Computed values

1. Pd4Te [No. 114]: SevenNet-l3i5 (machine-learned potential) formation enthalpy -0.18 eV/atom
2. SrLaAuIn [F-43m]: r2SCAN meta-GGA lattice constant a 7.793 Å
3. CuBaSi [No. 198]: HISS computed bandgap 0.00 eV
4. MgZnTe2 [Pna21], (010) surface, 4.4 Å film: PBEsol+D3(BJ) surface energy σ 0.53 J m-2
5. Ta2ZrSiC4 [No. 156], Hf on the Zr site, 1 of 4 replaced: HISS DOS within ~0.4 eV of EF 0.329 states/eV per atom
6. CoRh5Mo2 [No. 38]: HISS highest spin magnetic moment among all atomic sites 2.326 μ_B
7. HgP2 (001) surface [No. 96], d_slab = 9.8 Å: HSE06 hybrid DFT surface energy σ 0.35 J m-2
8. SnSbTe3 [No. 11]: r²SCAN+rVV10 lattice constant a 7.285 Å, b-axis length 4.237 Å, lattice parameter c 10.51 Å
9. BiAg5Pd6 (010) surface [No. 65], d_slab = 18.7 Å: HSEsol electron work function 4.65 eV
10. HfZr5N5 [C2/m], (100) surface, 14.5 Å film: r2SCAN meta-GGA nearest-neighbor distance averaged over all atoms 2.211 Å, film thickness t from the outermost nuclear positions 13.01 Å, shortest interatomic distance d_min 2.120 Å
11. Ni14FeCr [No. 123], Pd on the Ni site (site 1 of 5), 1 of 28 replaced: r2SCAN meta-GGA energy of substitution 0.23 eV
12. Pb2FeLiO6, (010) film, approximately 8 Å thick, indexed in the ordered unit cell, with Hf on the outermost Pb sites: GGA-PBEsol nearest-neighbor distance averaged over all atoms 1.889 Å, thickness excluding van der Waals radii 6.484 Å, substituent–host nearest-neighbor distance in the film 1.949 Å